FeTe (space group Amm2) by r²SCAN => transport spin polarization 0.0 %, smallest principal plasma frequency 1.17 eV, maximum directional plasma frequency ω$_{p}$,max 2.13 eV, ρλ product 36.1 10⁻¹⁶ Ω m², best-axis resistivity scaling figure of merit ρ$_{0}$ × λ 23.3 10⁻¹⁶ Ω m², resistivity–mean free path product along the least favorable axis 66.1 10⁻¹⁶ Ω m²
Cu$_{3}$Fe (space group P4/mmm, tetragonal) by r²SCAN => transport spin polarization 0.0 %, smallest principal plasma frequency 2.87 eV, maximum directional plasma frequency ω$_{p}$,max 4.59 eV, ρλ product 11.1 10⁻¹⁶ Ω m², best-axis resistivity scaling figure of merit ρ$_{0}$ × λ 8.9 10⁻¹⁶ Ω m², resistivity–mean free path product along the least favorable axis 21.5 10⁻¹⁶ Ω m²
Fe3PdPt2 (space group Cmmm) by r2SCAN+rVV10 => transport spin polarization 40 %, rms Fermi velocity 5.86 10⁵ m/s, smallest principal plasma frequency 6.14 eV, ρλ product 9.1 10⁻¹⁶ Ω m², best-axis resistivity scaling figure of merit ρ$_{0}$ × λ 8.8 10⁻¹⁶ Ω m², resistivity–mean free path product along the least favorable axis 9.4 10⁻¹⁶ Ω m²
SnMnPd$_{2}$ (space group Fm-3m, cubic) by r²SCAN => transport spin polarization 33 %, smallest principal plasma frequency 6.80 eV, maximum directional plasma frequency ω$_{p}$,max 6.80 eV, ρλ product 9.6 10⁻¹⁶ Ω m², best-axis resistivity scaling figure of merit ρ$_{0}$ × λ 9.6 10⁻¹⁶ Ω m², resistivity–mean free path product along the least favorable axis 9.6 10⁻¹⁶ Ω m²
Mn$_{3}$W$_{3}$C (space group P4/mmm, tetragonal) by r²SCAN => transport spin polarization -17 %, smallest principal plasma frequency 2.73 eV, maximum directional plasma frequency ω$_{p}$,max 4.17 eV, ρλ product 14.2 10⁻¹⁶ Ω m², best-axis resistivity scaling figure of merit ρ$_{0}$ × λ 11.6 10⁻¹⁶ Ω m², resistivity–mean free path product along the least favorable axis 25.2 10⁻¹⁶ Ω m²